First-principles data

With HSE06, we obtain for Rb$_{7}$Ga(BF$_{4}$)Br$_{7}$ (No. 160) a calculated direct band gap of 4.81 eV and a calculated SOC-corrected band gap of 4.78 eV.
Calculations on MgCdB (No. 164) with r2SCAN yield a mean specific surface energy of the Wulff polyhedron of 0.89 J/m^2, a Wulff area ratio A$_{hkl}$/A$_{total}$ for the dominant form of 30 %, a flatness of the equilibrium crystal shape of 1.46, an elongation ratio of the Wulff shape of 1, a sphericity of the Wulff shape of 0.91 and a formation energy ΔE$_{f}$ for a 5 nm crystallite of 0.012 eV/atom.
With a search for surface states (r2SCAN+rVV10), we obtain for Mg$_{3}$Be$_{4}$Te$_{7}$ (No. 4) (remark: may differ on a face or cut of like energy) a calculated total in-gap energy width of surface states of 0.14 eV, a calculated in-gap extent of occupied surface states above the bulk VBM of 0.00 eV and a calculated energy depth to which empty surface states extend into the bandgap of 0.14 eV.
With r2SCAN, we obtain for Mg$_{3}$Ga$_{9}$As$_{11}$ (No. 160) a bulk modulus B$_{0}$ of 66 GPa.